Computed values

rhombohedral In5Al3As4Sb4 (R3m, No. 160), neutral aluminum-on-indium antisite defect (site 3 of 5), 64-atom cell, chemical potentials of the pure elements by DFT-PBEsol -> defect formation energy -0.21 eV
ScPdAg (I4mm) by PET-OMat-S (machine-learned potential) -> volume 18.1 Å³/atom
(100)-oriented tetragonal La2Ni2Ga surface (P4/mbm, No. 127), 7.2 Å thick film by r²SCAN+rVV10 -> surface energy 1.33 J/m2
(100)-oriented orthorhombic Cs3AgF4 surface (Immm, No. 71), 10.1 Å thick film by DFT-PBEsol -> electron affinity 1.61 eV
(100)-oriented tetragonal Ta3Al2 surface (P4/mbm, No. 127), 10.4 Å thick film by DFT-r2SCAN -> mean distance to the nearest neighbour 2.607 Å, distance between the film's outermost nuclei 9.155 Å, shortest distance between two atoms 2.500 Å
Zr3CN2 (P-6m2), O substituting for C, 1 in 6 by DFT-PBEsol -> density of states within about 0.4 eV of the Fermi level 0.272 states/eV per atom
orthorhombic Ti4Co3Ni (Amm2, No. 38) by HSEsol -> computed band gap 0.00 eV
GaAl3N2As2 (Pm), neutral Ga vacancy, 32-atom cell, from the pure elements by DFT (LDA) (remark: doubtful: it includes the strain energy of another functional's geometry) -> defect formation energy 2.54 eV
triclinic Al3Ga3N5P (P1, No. 1) by PET-OMat-S+D3(BJ) (machine-learned potential) -> energy of formation -0.85 eV/atom
hexagonal Ba3In5 (P6_3/mmc, No. 194), neutral vacancy on the barium sublattice (14-fold site), supercell of 32 atoms, under barium-rich conditions by r²SCAN+SOC -> defect formation energy 2.19 eV
Ag2GeS3 (Imm2), (100) surface, 7.6 Å film by DFT-PBEsol -> surface energy 0.25 J/m2
MgIn2Bi (P4/mmm), Tl substituting for In, 1 in 16 by DFT-PBEsol (remark: doubtful) -> substitution energy -0.03 eV